With MACE-MPA-0 (machine-learned potential), we obtain for gadolinium(III) oxide (R-3c, #167) a max. Γ phonon freq. (computed cell) of 534.2 1/cm.
Calculations on Ga$_2$B$_5$As$_2$Sb$_5$ (R3m, #160) with DFT (r2SCAN) yield a density of states within about 0.4 eV of the Fermi energy of 0.133 states/eV per atom.
With hybrid DFT (HSE06), we obtain for Mo$_2$Zn$_2$C (P6$_3$/mmc, #194) a density of states within about 0.2 eV of the Fermi energy of 0.608 states/eV per atom.
With TM, we obtain for Y$_3$Bi$_5$O$_4$ (C2, #5) (remark: doubtful: it includes the strain energy of another functional's geometry) a ΔH$_f$ of -1.5 eV/atom.
Calculations on LaPd$_5$P (P4/mmm, #123) with hybrid DFT (HSE06) yield a compression modulus of 135 GPa.
With DFT (r2SCAN), we obtain for pyrite-type zinc dioxide a lowest optical phonon frequency at Γ (imaginary shown as negative) of 131.9 1/cm.
Calculations on TaHfWMo (P4mm) with r2SCAN+SOC yield a volume of 17 Å³/atom.
With MACE-MPA-0 (machine-learned potential), we obtain for TiTaCr4 (F-43m) a compression modulus of 194 GPa.
With EAM (force field), we obtain for ZrPd5 (Cmmm) a lowest optical phonon frequency at Γ (imaginary shown as negative) of 100.2 1/cm.
Calculations on W$_2$TiCuAl$_8$ (P312, #149) with MACE-MPA-0 (machine-learned potential) yield a stiffness matrix element C44 of 72.32 GPa, a Hill-averaged Poisson ratio of 0.309, a longitudinal wave speed c$_L$ in a polycrystal of 5.893 km s⁻¹, a shear sound speed (polycrystalline) of 3.096 km s⁻¹ and a Debye temperature from elastic constants of 417.3 K.
With HISS, we obtain for CoSnPb (Ima2, #46) a volume of 19 Å³/atom.
Calculations on V$_2$Zn$_5$Fe (C222, #21) (with the lattice vectors of V$_2$AlZn$_5$) with PBEsol+DMFT yield a max. long-lived d moment (PM state) of 2.736 μB and a highest instantaneous on-site magnetic moment of the d electrons of 3.183 μB.
With GW (G0W0@PBE), we obtain for ilmenite cadmium metastannate (ε_[11-20] = +1.5%, uniaxial) a calculated minimum direct band gap of 2.336 eV. When unstrained CdSnO3 (ilmenite, R-3) is measured, the band gap is 3.07 eV.
Calculations on stannite copper cadmium germanium selenide (I-42m, #121) with PBE0+SOC yield a calculated minimum direct band gap of 1.486 eV. When it is measured, the band gap is 1.29 eV (α, stannite type).
Calculations on CaCuPtSi2 (I-4m2) (-1.2% biaxial strain in the (001) plane) with DFT (LDA) yield a density of states within about 0.2 eV of the Fermi energy of 0.466 states/eV per atom.
Calculations on Sr2MgPbS4 (P2/m) with DFT (r2SCAN) yield a m$_e$* of 0.38 m0.
With hybrid DFT (HSE06), we obtain for Co$_2$HfSi$_2$ (I4/mmm, #139) a volume of 13 Å³/atom.
Calculations on Ta2WGe6 (C222) with r2SCAN+rVV10 yield a density of states within about 0.2 eV of the Fermi energy of 0.257 states/eV per atom.
Calculations on BeHg$_3$S$_4$ (P-43m, #215) with SOGGA yield a hole conductivity effective mass (directional harmonic mean) of 0.856 m0 and a max. Γ phonon freq. (computed cell) of 492.1 1/cm.
Calculations on ordered SnSe$_{0.25}$S$_{0.75}$ (Cm, #8) with CHGNet 0.3.0 (machine-learned potential) yield a volume of 32 Å³/atom.
Calculations on RbSnAs (P3m1) with PET-OMat-S+D3(BJ) (machine-learned potential) yield a lowest optical phonon frequency at Γ (imaginary shown as negative) of 68.34 1/cm.
Calculations on Ti$_4$Ni$_4$In$_2$BiSb (I-4, #82) ((001)-plane biaxial strain: -1.5%) with HSEsol yield a calculated minimum direct band gap of 0.570 eV, an E$_{strain}$ of 6.652 meV atom⁻¹ and a mean in-plane stress (negative in compression) of -4.321 GPa.
With r2SCAN+rVV10, we obtain for MgScCo$_3$Ni (R3m, #160) a magnetic moment per atom of 0.7 μB per atom.
Calculations on SrTiPt (P4/nmm, #129) with MS0 yield a ΔH$_f$ of -0.7 eV/atom.
With PET-OMat-S (machine-learned potential), we obtain for NaGdSe$_2$ (R-3m, #166) ((0001)-plane biaxial strain: -1.6%) an E$_{strain}$ of 4.053 meV atom⁻¹ and a mean in-plane stress (negative in compression) of -1.519 GPa.
Calculations on CaSb2SnO6 (R3) with hybrid DFT (HSE06) yield a calculated minimum direct band gap of 4.387 eV.
With hybrid DFT (HSE06), we obtain for SnZrI$_6$ (R-3, #148) a ΔH$_f$ of -0.9 eV/atom.
Calculations on Li$_2$MgThTe$_4$ (P2/m, #10) with hybrid DFT (HSE06) yield a calculated band gap of 1.5 eV.
With DFT (r2SCAN), we obtain for MgCuO₂ (magnesium copper oxide) (No. 67) (-1.5% uniaxial strain parallel to [010]) a longest Cu bond length in the first coordination shell of 2.025 Å and an average transverse strain of 0.620 %.
With MACE-MPA-0 (machine-learned potential), we obtain for Ca3SbBr2Cl (P4/mmm) an isotropic shear modulus μ (Hill approximation) of 21.67 GPa, a Hill Young's modulus E$_H$ of 53.42 GPa, a max. Γ phonon freq. (computed cell) of 231.5 1/cm, an energy of mixing ΔE$_{mix}$ (reference states: Ca$_3$SbBr$_3$ and Ca$_3$SbCl$_3$, both in space group Pm-3m) of -1.496 meV atom⁻¹, a Hill-averaged Poisson ratio of 0.233 and a longitudinal wave speed c$_L$ in a polycrystal of 4.399 km s⁻¹.
With vdW-DF-cx, we obtain for Cd6HgTe7 (R3m) (remark: doubtful: it includes the strain energy of another functional's geometry) a ΔH$_f$ of -0.3 eV/atom.
With PET-OMat-S (machine-learned potential), we obtain for K$_2$ThPbSeS$_3$ (Pm, #6) an isotropic shear modulus μ (Hill approximation) of 20.02 GPa, a Hill Young's modulus E$_H$ of 50.17 GPa, a Hill-averaged Poisson ratio of 0.253, a longitudinal wave speed c$_L$ in a polycrystal of 3.554 km s⁻¹, a shear sound speed (polycrystalline) of 2.044 km s⁻¹ and a Debye temperature from elastic constants of 217.5 K.